Simulation summary

| Formula | Symmetry | Case | Method | Remark | Specific surface energy [J/m²] |
|---|---|---|---|---|---|
| MgHg2Zn3O6 | C2 | (100) surface, 5.1 Å film | GGA-PBEsol | - | 0.61 |
| (101)-oriented tetragonal AgO surface | P4_2/mmc | 5.6 Å film | GGA-PBE | doubtful: it includes the strain energy of another functional's geometry | 0.49 |
| Al3P2As | P3m1 | (11-20) surface, 7.8 Å film | SevenNet-l3i5 (machine-learned potential) | - | 0.81 |
| wurtzite BP | P63mc | (10-10) surface, 8.3 Å film | DFT-LDA | doubtful: it includes the strain energy of another functional's geometry | 1.74 |